r²SCAN gives a Zn atom (neighbours O at 1.91, 1.97 and 1.99 Å; H at 1.73 Å; nearest metal In at 2.95 Å; 1.73 Å from the defect) at interstitial H (charge -1; as H on metal; nearest metals Zn at 1.7 Å, In at 1.9 Å, In at 3.1 Å, Zn at 3.2 Å and In at 3.2 Å) in amorphous In-Ga-Zn-O (In:Ga:Zn = 4:1:1) (remark: not checked against measurements; a learned potential made the glass; usually not the lowest form at this charge; without the cell's charged background, about 0.2 eV higher per unit of positive charge; with the core hole its sign may differ) a Zn 1s XPS binding energy shift (initial-state approximation) referenced to the mean of all Zn sites in the defect-free film of 0.12 eV and a defect-induced initial-state shift in the Zn 1s binding energy of the same atom of 0.43 eV. r²SCAN molecular dynamics gives one impact of a neutral 25 eV Ar atom on amorphous SiO₂ (1.4 free OH nm⁻²) (incident along the normal, aimed at a point 0.1 Å from the highest Si atom, on a line that passes 1.28 Å from O at the top and 1.96 Å from H 0.1 Å above the top, slab at 0 K) (remark: the total energy wasn't well conserved; one trajectory, not a mean; a learned potential made the glass) a maximum O recoil energy in the slab of 5.43 eV, a maximum Si recoil energy in the slab of 3.86 eV and a maximum H recoil energy in the slab of 0.71 eV. harmonic transition-state theory on optB88-vdW//rev-vdW-DF2 gives the reaction Ir(Me-amd)(CO)2* → Ir(Me-amd)(CO)* + CO* on Ir(111) precovered with 6.2 CH3 per nm² (1.61 nm² cell, Me-amd: N,N'-dimethylacetamidinate) (remark: the same calculation in rev-vdW-DF2 missed its lab check on clean surfaces' barriers; may be too fast, as any rise to the separated fragments isn't counted) a log10 of the forward rate constant in s⁻¹ at 200 °C of 10.1, a log10 of the forward rate constant in s⁻¹ at 300 °C of 10.7, a log10 of the forward rate constant in s⁻¹ at 400 °C of 11.2 and a log10 γ (reaction probability per gas-phase collision with the surface, no blocking by the layer, 300 °C) of 0.0. r²SCAN+rVV10 on rescaled rev-vdW-DF2 geometries gives the boron atom adsorbed on the Si termination of NiSi₂(111) (lowest-energy site at a coverage of 2.0 B/nm²) (remark: the same calculation in rev-vdW-DF2 missed its lab check on pure metals) a binding energy of B to the surface with respect to gaseous BH₃ minus 3/2 H₂ (negative when exothermic) of 0.96 eV. r²SCAN+rVV10 gives the reaction NH3(g) → NH2* + H* (dissociative adsorption; NH2 goes to the Ga atom and H to the As atom) at two bonded surface atoms (bare Ga and bare As) on clean (110) face of GaAs (1.35 nm² slab cell) a R(N-Ga) in the transition-state geometry, new bond of 1.93 Å, a R(H-As) in the transition-state geometry, new bond of 1.64 Å, a d(N–H) at the TS (bond cleaved) of 1.72 Å and a lower bound on the imaginary frequency of the transition state of 969 1/cm. r²SCAN+rVV10 gives a perovskite (SrZrO₃)_8 cell with Zr occupying 1 of the Sr positions and 1 more left vacant (lowest-energy ordering found, stress-free Pmm2 structure) (remark: not checked against measurements) an average Sr–ligand bond length of 2.645 Å, a shortest bond distance involving strontium of 2.387 Å, a Sr-site ECoN of 7.9, a maximum deviation of strontium from its ideal crystallographic position of 0.20 Å, an average Zr–ligand bond length of 2.101 Å and a shortest bond distance involving zirconium of 2.006 Å. transition-state theory on r²SCAN+rVV10 predicts that the reaction Y-O + NH3 → Y-NH2 + H-O of one molecule with one Y-O bond in Y₂Si₂O₇ in the amorphous state (single 2.39 Å bond chosen for low ETS, 8 O around the attacked Y, 1 Si and 2 Y around the leaving O, whose other bonds make 92° and 112° with this one) (remark: not checked against measurements; a learned potential made the glass; other bonds change too; may be several orders of magnitude too high; the search is unsure in glasses with a metal; no tunnelling or back reaction) has a base-10 logarithm of the unimolecular rate constant in s⁻¹ for reaction of the pre-reactive complex at 25 °C of 6.4 and a decadic logarithm of the rate in s⁻¹, normalised per bond, with the dissolved molecules in equilibrium with 1 bar of gas at 25 °C of 2.6. DD-PBE0 on HSE06 geometries predicts that Mn on Ga's site in InGaZnO4 (P2/m) (Ga and Zn ordered in rows, charge -1, spin 5/2, about Cs symmetry, nucleus: Mn with 5 O at 2.06 to 2.27 Å, part of the defect and with the most spin) has a Voronoi atomic spin population ρ of 4.631 electrons. r²SCAN predicts that the Pt interstitial in cubic SrTiO₃ has a distance between Pt and its nearest neighbor O in the +4 charge state of 1.95 Å, a distance between Pt and its nearest neighbor O in the +3 charge state of 1.93 Å and a distance between Pt and its nearest neighbor O in the +1 charge state of 2.07 Å. TASK on r²SCAN geometries predicts that GaAlAs2 (P-4m2) with Te on 6.25% of the As sites (1.4×10²¹ cm⁻³) (ordered alloy, periodic array of neutral dopants, at the undoped r2SCAN lattice, no spin-orbit coupling) (remark: not checked against measurements; the sampled k-points may miss some valleys) has an EF − EC (undoped host with the same number of electrons in jellium) of 0.587 eV. r²SCAN+rVV10 on rescaled rev-vdW-DF2 geometries predicts that In in place of one Mo atom 0.7 Å below the Mo(111) surface (remark: the same calculation in rev-vdW-DF2 missed its lab check on pure metals) has a ΔE_sub (In from InH₃(g) − 3/2 H₂(g), Mo to Mo(s)) of -2.29 eV and a segregation energy relative to the equivalent site 5.2 Å below the surface (negative if this site is favored) of -1.61 eV. DD-r²SCAN gives As at the Se position in ZnSe (total magnetic moment 1 μB for q = 0 and 0 μB for q = -1) (remark: the carrier changes its orbital on the way; such barriers missed their lab check, and real ones can be far lower) a classical electron capture barrier at charge 0 from the configuration coordinate diagram of 0.89 eV, a nonradiative electron capture barrier in the Marcus approximation, charge state 0 before capture of 1.80 eV and a Marcus hole-capture barrier, q = -1 of 0.06 eV.